DFT results

compound, system, theory, remark, result
Ru(EtCp)2 adsorbed on Ru(0001) precovered with 1.3 (EtCp) per nm², surface cell area 1.59 nm², r²SCAN+rVV10//rev-vdW-DF2, the same calculation in rev-vdW-DF2 missed its lab check on clean surfaces, adsorbate binding energy (negative = attractive) -1.44 eV; adsorption energy relative to that on the clean surface (positive = destabilized) 0.39 eV
"CF2 adsorbed on hydroxylated monoclinic HfO2(001), with 7.6 bridging OH per nm²", "coverage 0.95 per nm², intact", r²SCAN+rVV10, "not checked against measurements; at best metastable, as a reacted form is lower in r2SCAN+rVV10", "electronic adsorption energy ΔE_ads, exothermic negative -1.53 eV"
SiMe3(NHSiMe3) adsorbed on α-cristobalite SiO2(101) with 4.9 single silanols per nm², "adsorbed as the whole molecule, 0.61 per square nanometre", RPBE-D3//r²SCAN+rVV10, the same calculation in r2SCAN+rVV10 missed its lab check, "electronic adsorption energy ΔE_ads, exothermic negative -0.85 eV"
"SiMe3(OMe) adsorbed on hydroxylated α-Al2O3(0001), with 15.3 bridging OH per nm²", "adsorbed as the whole molecule, 0.73 per square nanometre", RPA@PBEsol//r²SCAN+rVV10, not checked against measurements, "electronic adsorption energy ΔE_ads, exothermic negative -0.50 eV"
"H2O2/Si(111):H, with each top-layer Si bonded to a single H", "adsorbed as the whole molecule, 0.87 per square nanometre", RPBE-D3//r²SCAN+rVV10, "not checked against measurements; at best metastable, as a reacted form is lower in r2SCAN+rVV10", "electronic adsorption energy ΔE_ads, exothermic negative -0.13 eV"
adsorbed SiH3OC(CH3)(CHC(CH3)(O)) on Ir(211), -, RPBE//rev-vdW-DF2, "the same calculation in rev-vdW-DF2 missed its lab check; a lower, chelated state may have been missed; some starts fell apart, so it may be short-lived", "adsorbate binding energy (negative = attractive) -1.03 eV; formation energy relative to CH4(g), H2O(g), SiH4(g) and H2(g) 5.18 eV"
"Mo(CO)6 adsorbed on 4H-SiC(0001), with one OH on each top Si atom", "coverage 1.02 per nm², intact", r²SCAN+rVV10, not checked against measurements; an idealized termination, "electronic adsorption energy ΔE_ads, exothermic negative -0.42 eV"
"SiH2I2 adsorbed on bare Si0.5Ge0.5(100), with buckled dimers (p(2×2))", "coverage 0.82 per nm², intact", r²SCAN+rVV10, "this method missed its lab check; one random arrangement of the alloy; at best metastable, as a reacted form is lower in r2SCAN+rVV10", "electronic adsorption energy ΔE_ads, exothermic negative -0.80 eV"